Simulation summary

HSE06+D3 predicts that Sb4S3Se2Te (P3m1) (-1.5% uniaxial strain along [1-100]) has a lattice parameter along the a axis of 3.935 Å, a c lattice constant of 19.75 Å, a density of 5.393 g/cm3, a mean nearest-neighbour distance of 2.761 Å, a shortest S–neighbor distance in the first coordination shell of 2.618 Å and a distance from S to its farthest first-shell neighbor of 2.901 Å.
r2SCAN gives Ge4SSe2Te (P2/m) (at 1.5 GPa) a lattice parameter along the a axis of 6.867 Å, a b lattice parameter of 3.974 Å, a c lattice constant of 6.886 Å, a density of 5.703 g/cm3, a mean nearest-neighbour distance of 2.777 Å and a shortest S–neighbor distance in the first coordination shell of 2.760 Å.
rVV10 predicts that C6H9N3S2 (P21) (-1.5% biaxial strain in the (001) plane) has a lattice parameter along the a axis of 5.968 Å, a b lattice parameter of 7.301 Å, a c lattice constant of 10.30 Å, a density of 1.386 g/cm3, a mean nearest-neighbour distance of 1.186 Å and a shortest C–neighbor distance in the first coordination shell of 1.084 Å.
PBEsol gives Pt2Co3Fe3 (Fmmm) (-1.5% biaxial strain parallel to (010)) a lattice parameter along the a axis of 7.144 Å, a b lattice parameter of 7.418 Å, a c lattice constant of 7.181 Å, a density of 12.82 g/cm3, a mean nearest-neighbour distance of 2.532 Å and a shortest Fe–neighbor distance in the first coordination shell of 2.532 Å.